Calculated properties

A surface Hf atom (bonded to 6 O, and to Br of the adsorbate; 3.1 Å below the adsorbate-free surface's top heavy atom) beside intact adsorbed HfBr4 on a-HfO$_{2}$ functionalized with OH at 6.7 groups/nm² (adsorbate coverage of 0.84 per nm²) was studied in PBEsol ΔSCF on r2SCAN+rVV10 geometries (remark: its lab check passed, but had no case like this; one small patch, and a learned potential made the glass; its calibration, in a metal, may not carry over; less sure for a transition metal in a compound), where its BE(Hf 4f7/2) relative to E$_{vac}$ of the surface prior to adsorption (single-line experimental calibration) equals 20.62 eV.
A Hf atom (in C9H23HfN2O; bonded to O and 2 N, and to 2 O of the surface) of the adsorbed product of the step O-Hf(NEtMe)3* + iPrOH → O-Hf(NEtMe)2(OiPr)* + HNEtMe (earlier: Hf(NEtMe)4 binds at O-H and loses NEtMe as HNEtMe) on low-cristobalite SiO$_{2}$ (101) facet terminated by single silanols at 4.9/nm² (adsorbate coverage of 0.61 per nm²) was studied in HSE06 ΔSCF on r2SCAN+rVV10 geometries (remark: its lab check passed, but had no case like this; its calibration, in a metal, may not carry over; the product may have lower forms; less sure for a transition metal in a compound), where its BE(Hf 4f7/2) relative to E$_{vac}$ of the surface prior to adsorption (single-line experimental calibration) equals 21.12 eV.